Calculations on monoclinic Ti2V2Si3Pd (Pm, No. 6) with DFT (PBE) yield a near-Fermi-level density of states (DOS, window half-width ≈ 0.2 eV) of 0.764 states/eV per atom.

With WC, we obtain for monoclinic ordered W0.5Mo0.5 (C2/m, No. 12) (under uniaxial strain of +1.5% in the [010] direction) a near-Fermi-level density of states (DOS, window half-width ≈ 0.2 eV) of 0.541 states/eV per atom.

Calculations on orthorhombic SrScSn2Si2 (Amm2, No. 38) (-1% (001) biaxial strain) with revTPSS yield a near-Fermi-level density of states (DOS, window half-width ≈ 0.2 eV) of 0.433 states/eV per atom.

With DFT (r2SCAN), we obtain for orthorhombic ordered Si0.5Sn0.5 (Pmma, No. 51) (-1.5% (001) biaxial strain) (remark: doubtful) a near-Fermi-level density of states (DOS, window half-width ≈ 0.2 eV) of 0.050 states/eV per atom.

Calculations on ZrNbN2 (P4/mmm) with DFT (r2SCAN) yield a near-Fermi-level density of states (DOS, window half-width ≈ 0.2 eV) of 0.452 states/eV per atom.

With r2SCAN+D3(BJ)-ATM, we obtain for SnSTe (P21/m) (+2% biaxial strain in the (010) plane) a near-Fermi-level density of states (DOS, window half-width ≈ 0.2 eV) of 0.221 states/eV per atom.

With DFT (PBE), we obtain for rhombohedral PbRuN2 (R3m, No. 160) a near-Fermi-level density of states (DOS, window half-width ≈ 0.2 eV) of 0.613 states/eV per atom and an average vF of 2.347 10⁵ m/s.

With DFT-LDA, we obtain for tetragonal NiRu (P4/mmm, No. 123) a near-Fermi-level density of states (DOS, window half-width ≈ 0.2 eV) of 1.271 states/eV per atom and an average vF of 4.022 10⁵ m/s.